We ran DFT-r2SCAN on TaZn3 (space group Pm-3m) and found that its spectral bandwidth of optical hyperbolicity is 0.00 eV, its CIELAB chroma is 6, its lightness L* is 69, its a* is 1, its colour coordinate b* is -6 and its plasma energy (minimum over polarisation directions) is 4.84 eV.
When ZrI (zirconium monoiodide) (space group R-3m, #166) is calculated with r2SCAN+rVV10, the spectral bandwidth of optical hyperbolicity is 0.00 eV, the CIELAB chroma is 6, the lightness L* is 70, the a* is -3, the colour coordinate b* is -6 and the flat-surface solar absorptance is 64 %.
When ScGe (space group Cmcm) is calculated with DFT-r2SCAN, the spectral bandwidth of optical hyperbolicity is 0.00 eV, the CIELAB chroma is 3, the lightness L* is 71, the a* is -3, the colour coordinate b* is 0.00 and the plasma energy (minimum over polarisation directions) is 2.27 eV.
We ran DFT-r2SCAN on Al2Pd2Sr (space group I4/mmm, #139) and found that its spectral bandwidth of optical hyperbolicity is 0.00 eV, its CIELAB chroma is 16, its lightness L* is 89, its a* is -4, its colour coordinate b* is 16 and its plasma energy (minimum over polarisation directions) is 5.48 eV.
We ran r2SCAN+rVV10 on ZrSrP2 (space group R-3m, #166) and found that its spectral bandwidth of optical hyperbolicity is 0.00 eV, its CIELAB chroma is 20, its lightness L* is 69, its a* is -1, its colour coordinate b* is 20 and its plasma energy (minimum over polarisation directions) is 1.61 eV.
We ran DFT-r2SCAN on WTa2Si6 (space group C222, #21) and found that its spectral bandwidth of optical hyperbolicity is 0.00 eV, its CIELAB chroma is 2, its lightness L* is 77, its a* is -1, its colour coordinate b* is -1 and its flat-surface solar absorptance is 51 %.
When Ru2ZrMg (space group Fm-3m, #225) is calculated with r2SCAN+rVV10, the spectral bandwidth of optical hyperbolicity is 0.00 eV, the CIELAB chroma is 10, the lightness L* is 67, the a* is 7, the colour coordinate b* is -7 and the plasma energy (minimum over polarisation directions) is 5.17 eV.
We ran DFT-r2SCAN on ordered ZrSb0.5P0.5 (space group P6_3/mmc, #194) and found that its spectral bandwidth of optical hyperbolicity is 0.00 eV, its CIELAB chroma is 1, its lightness L* is 73, its a* is 0.00, its colour coordinate b* is 1 and its plasma energy (minimum over polarisation directions) is 2.30 eV.
We ran r2SCAN+rVV10 on Zn2Au4Sr (space group I4/mmm, #139) and found that its spectral bandwidth of optical hyperbolicity is 0.00 eV, its CIELAB chroma is 1, its lightness L* is 86, its a* is -1, its colour coordinate b* is 1 and its plasma energy (minimum over polarisation directions) is 5.39 eV.
When TlBa2TeO6 (space group R-3) is calculated with DFT-r2SCAN, the spectral bandwidth of optical hyperbolicity is 0.10 eV, the CIELAB chroma is 9, the lightness L* is 45, the a* is -9, the colour coordinate b* is -3 and the plasma energy (minimum over polarisation directions) is 1.56 eV.
We ran DFT-r2SCAN on Sn4Pd (space group Ccce, #68) and found that its spectral bandwidth of optical hyperbolicity is 0.00 eV, its CIELAB chroma is 0.00, its lightness L* is 88, its a* is 0.00, its colour coordinate b* is 0.00 and its plasma energy (minimum over polarisation directions) is 4.33 eV.
When BeRh5Mg2B2 (space group P4/mbm, #127) is calculated with DFT-r2SCAN, the spectral bandwidth of optical hyperbolicity is 0.00 eV, the CIELAB chroma is 5, the lightness L* is 75, the a* is 4, the colour coordinate b* is 2 and the plasma energy (minimum over polarisation directions) is 3.49 eV.
When AlYC (space group Cmcm, #63) is calculated with r2SCAN+rVV10, the spectral bandwidth of optical hyperbolicity is 0.00 eV, the CIELAB chroma is 1, the lightness L* is 70, the a* is 1, the colour coordinate b* is 0.00 and the plasma energy (minimum over polarisation directions) is 2.33 eV.
When Heusler LuNi2Sn (space group Fm-3m) is calculated with DFT-r2SCAN, the spectral bandwidth of optical hyperbolicity is 0.00 eV, the CIELAB chroma is 13, the lightness L* is 76, the a* is 6, the colour coordinate b* is 12 and the plasma energy (minimum over polarisation directions) is 4.06 eV.
When NiHg2In2 (space group Pn-3m) is calculated with DFT-r2SCAN, the spectral bandwidth of optical hyperbolicity is 0.00 eV, the CIELAB chroma is 1, the lightness L* is 83, the a* is 1, the colour coordinate b* is 1 and the plasma energy (minimum over polarisation directions) is 6.29 eV.
When Rh5Sr2B4 (space group Fmmm, #69) is calculated with DFT-r2SCAN, the spectral bandwidth of optical hyperbolicity is 0.00 eV, the CIELAB chroma is 7, the lightness L* is 74, the a* is 3, the colour coordinate b* is 6 and the plasma energy (minimum over polarisation directions) is 3.07 eV.
When Tl4K (space group I4/mmm, #139) is calculated with DFT-r2SCAN, the spectral bandwidth of optical hyperbolicity is 0.00 eV, the CIELAB chroma is 16, the lightness L* is 76, the a* is 15, the colour coordinate b* is -3 and the plasma energy (minimum over polarisation directions) is 2.23 eV.
When GaPtLi2 (space group F-43m, #216) is calculated with DFT-r2SCAN, the spectral bandwidth of optical hyperbolicity is 0.00 eV, the CIELAB chroma is 13, the lightness L* is 90, the a* is -1, the colour coordinate b* is 13 and the plasma energy (minimum over polarisation directions) is 7.56 eV.
We ran DFT-r2SCAN on Ti3CAs (space group Cmcm, #63) and found that its spectral bandwidth of optical hyperbolicity is 0.00 eV, its CIELAB chroma is 6, its lightness L* is 75, its a* is 1, its colour coordinate b* is 6 and its plasma energy (minimum over polarisation directions) is 2.37 eV.
When CaN2 (calcium diazenide) (space group I4/mmm, #139) is calculated with r2SCAN+rVV10, the spectral bandwidth of optical hyperbolicity is 0.35 eV.
When NaInTa2S4 (space group R-3m) is calculated with r2SCAN+rVV10, the spectral bandwidth of optical hyperbolicity is 0.06 eV, the CIELAB chroma is 6, the lightness L* is 62, the a* is 3, the colour coordinate b* is -5 and the plasma energy (minimum over polarisation directions) is 0.37 eV.
We ran DFT-r2SCAN on CuSr (space group P6_3/mmc, #194) and found that its spectral bandwidth of optical hyperbolicity is 0.00 eV, its CIELAB chroma is 19, its lightness L* is 84, its a* is 0.00, its colour coordinate b* is 19 and its plasma energy (minimum over polarisation directions) is 3.90 eV.
We ran DFT-r2SCAN on Pt3Ga4Ge2 (space group I4/mmm) and found that its spectral bandwidth of optical hyperbolicity is 0.00 eV, its CIELAB chroma is 11, its lightness L* is 83, its a* is 5, its colour coordinate b* is 10 and its plasma energy (minimum over polarisation directions) is 5.91 eV.
When CaSiBr (space group P-3m1) is calculated with r2SCAN+rVV10, the spectral bandwidth of optical hyperbolicity is 0.00 eV, the CIELAB chroma is 11, the lightness L* is 60, the a* is 1, the colour coordinate b* is -11 and the flat-surface solar absorptance is 71 %.